Calculated properties

the breaking of the Sc-O bond in a cluster model of Sc2O3, Sc(OH)F(H2O)-OSc(OH)2(H2O), on reaction with HCl in the aqueous phase (1 M pre-complexed etchant, +3 explicit H2O, new metal-ligand bond forms first) was studied in ωB97M-V/SMD//B3LYP-D4 (remark: this method missed its lab check; includes the metal's uptake of water; the metal may hold too few waters; forms with a further bridge, which can be much lower, were left out), where its electronic energy change from the separated reactants to the first transition state (forming the Sc-Cl bond) equals -189.6 kJ mol⁻¹, its reaction intermediate electronic energy (bond not yet cleaved, incoming non-water group coordinated to the metal, zero at infinitely separated reactants) equals -213.9 kJ mol⁻¹ and its electronic energy change from the isolated reactants to transition state 2 (Sc-O bond dissociation) equals -163.2 kJ mol⁻¹. aqueous-phase rupture of the Ti–N linkage in TiF3-NH2, a molecular model of surface-oxidised titanium nitride, by HF together with H3O⁺ (1 M pre-complexed etchant, +3 explicit H2O, new metal-ligand bond forms first) was studied in ωB97M-V/SMD//B3LYP-D4 (remark: this method missed its lab check; includes the metal's uptake of water; the metal may hold too few waters), where its ΔEel(separated reactants → TS1, Ti–F formation + H transfer) equals -143.5 kJ mol⁻¹. Within ωB97M-V/SMD//B3LYP-D4, hydrolysis of the Si–O bond in the SiO2 cluster model SiF3-OSiH3 by H2O in aqueous solution (1 extra explicit H2O, pure water, associative mechanism) (remark: this method missed its lab check; no saddle was found, so a constrained structure stands in for it) is found to have an electronic energy change from the separated reactants to the first transition state (forming the Si-O bond) of -18.3 kJ mol⁻¹. Within ωB97M-V/SMD//B3LYP-D4, the aqueous cleavage of the Si-O bond of Si(OH)3-OAs(OH)2 (a cluster model of arsenic-doped oxide) by H3PO4 with H3O⁺ (3 further explicit waters, etchant at 1 mol/L, its parts already together, associative path) (remark: this method missed its lab check) is found to have a ΔEel(separated reactants → TS1, Si–O formation + H transfer) of -29.9 kJ mol⁻¹, a ΔE_elec of the intermediate (adduct) vs. separated reactants of -48.1 kJ mol⁻¹, an electronic energy change from the separated reactants to the second transition state, in which the Si–O bond is cleaved and 2 H transfers take place of -14.8 kJ mol⁻¹ and an electronic energy of the exit-channel complex relative to the separated-reactant asymptote of -61.7 kJ mol⁻¹. the GeH2(GeH3)-GeH3 + F⁻ reaction in water (Ge-Ge cleavage, Ge cluster model) (6 more waters included explicitly, 1 mol dm⁻³ etchant, proceeds directly with no adduct) was studied in ωB97M-V/SMD//B3LYP-D4 (remark: this method missed its lab check; no saddle was found, so a constrained structure stands in for it), where its electronic energy of the first transition state relative to the separated reactants (Ge-F forms and Ge-Ge breaks) equals 83.3 kJ/mol and its electronic energy of the second transition state (formation of the Ge–O bond) with respect to the isolated reactants equals 93.7 kJ mol⁻¹.